Computed values

Crystal & Space group & System & Functional & Remark & Result & experiment \\
\hline
TlKS (thallium potassium sulfide) & Pnma & - & DFT (r2SCAN) & - & hole mass (harmonic mean over directions) 1.876 m_e; median energy of the optical transitions 4.624 eV & - \\
Ba-La-Co compound BaLa$_2$Co & P$\bar{3}$m1 & - & r2SCAN+rVV10 & - & density of states within about 0.2 eV of the Fermi level 1.009 states/eV per atom; mean Fermi velocity 2.634 10⁵ m/s & - \\
ordered TiGe$_{0.5}$Si$_{1.5}$(110) & Pmm2 & 6.7 Å slab & DFT (r2SCAN) & - & density of states within about 0.2 eV of the Fermi level 0.546 states/eV per atom & - \\
V$_4$Au$_2$CN & P$\bar{3}$m1 & silicon atom occupying a carbon lattice site (Si$_{\mathrm{C}}$), 1 out of 4 & DFT (PBEsol) & - & density of states within about 0.4 eV of the Fermi level 0.728 states/eV per atom & - \\
Sr$_2$Zn$_3$O$_5$ (strontium zinc oxide) & Immm & (010) surface plane, 8.4 Å slab & vdW-DF3-opt1 & doubtful: it includes the strain energy of another functional's geometry & surface energy 0.84 J/m2 & - \\
Mn$_2$ZnC (manganese zinc carbide) & P6$_3$/mmc & (10$\bar{1}$0) surface plane, 7.3 Å slab & MACE-MPA-0 (machine-learned potential) & - & surface energy 2.29 J/m2 & - \\
CrB-type VB & Cmcm & - & hybrid DFT (HSE06) & - & calculated band gap 0.00 eV & band gap 0 eV (metallic, no gap) \\
ordered Al$_2$Te$_{2.5}$S$_{0.5}$ & Cm & - & hybrid DFT (HSE06) & - & formation energy -0.67 eV/atom & - \\
Cu-Ag-Zn compound Cu$_3$Ag$_2$Zn & Cmmm & - & DFT (r2SCAN) & - & volume 13.8 Å³/atom & - \\
Sc$_2$SnAs (scandium tin arsenide) & R$\bar{3}$m & - & hybrid DFT (HSE06) & - & density of states within about 0.4 eV of the Fermi level 0.291 states/eV per atom & - \\
Sc$_2$S$_3$ (scandium sulfide) & R$\bar{3}$ & zirconium atom occupying a scandium lattice site (Zr$_{\mathrm{Sc}}$) (site 1 of 3), 1 out of 12 & DFT (r2SCAN) & - & net spin moment of the cell 1 μB; largest spin moment on one atom 0.344 μB & - \\
Be-Co-Al compound Be$_4$CoAl & F$\bar{4}$3m & nickel atom occupying a cobalt lattice site (Ni$_{\mathrm{Co}}$), 1 out of 8 & r2SCAN+rVV10 & - & substitution energy 0.20 eV & - \\
ZrTaN$_3$ (zirconium tantalum nitride) & Pnma & (100) surface plane, 11.4 Å slab & HISS+SOC & - & ionization energy 6.49 eV & - \\
Pb5STe4 & C2/m & - & PET-MAD-S 1.6 (machine-learned potential) & - & shear modulus (Hill average) 20.86 GPa; Young's modulus (Hill average) 53.54 GPa; Poisson's ratio (Hill average) 0.283; longitudinal speed of sound in a polycrystal 2.960 km/s; transverse speed of sound in a polycrystal 1.628 km/s; elastic Debye temperature 167.9 K & - \\
U$_2$PdS$_4$ (uranium palladium sulfide) & Fdd2 & - & DFT (r2SCAN) & doubtful: the cell isn't fully relaxed & largest spin moment on one atom 2.126 μB & - \\
Ti & P6/mmm & substitutional tin impurity (Sn$_{\mathrm{Ti}}$) (14-fold site), 1 out of 36 & DFT (LDA) & doubtful: it includes the strain energy of another functional's geometry & substitution energy -1.12 eV & - \\